When indium tin tantalum oxide (InSnTaO₆) (space group P4₂nm) (temperature: 300) is calculated with HSE, the highest principal lattice thermal conductivity at 300 K from the Peierls–Boltzmann equation with the HSE06 hybrid functional is 16.88 W/(m·K), the direction-averaged LTC in the isotopically pure limit at 300 K (phonon BTE at the HSE06 level) is 16.53 W/(m·K), the fraction of the scattering of heat-carrying phonons arising from four-phonon (4ph) processes in an HSE06 Boltzmann transport calculation at 300 K is 4.0 %, the MFP below which phonons contribute 50% of κ_lat at 300 K (HSE06, BTE) is 62.5 nm, the lattice thermal conductivity along the a axis at 300 K from the Boltzmann transport equation with HSE06 is 16.10 W/(m·K) and the κ_L along b at 300 K (BTE, HSE06) is 16.10 W/(m·K).

We ran HSE on palladium aluminum oxide (Pd₂Al₂O₇) (space group C2/m) (temperature: 300) and found that its highest principal lattice thermal conductivity at 300 K from the Peierls–Boltzmann equation with the HSE06 hybrid functional is 79.41 W/(m·K), its direction-averaged LTC in the isotopically pure limit at 300 K (phonon BTE at the HSE06 level) is 38.79 W/(m·K), its fraction of the scattering of heat-carrying phonons arising from four-phonon (4ph) processes in an HSE06 Boltzmann transport calculation at 300 K is 3.4 %, its MFP below which phonons contribute 50% of κ_lat at 300 K (HSE06, BTE) is 88.5 nm, its lattice thermal conductivity along the a axis at 300 K from the Boltzmann transport equation with HSE06 is 7.52 W/(m·K) and its κ_L along b at 300 K (BTE, HSE06) is 79.41 W/(m·K).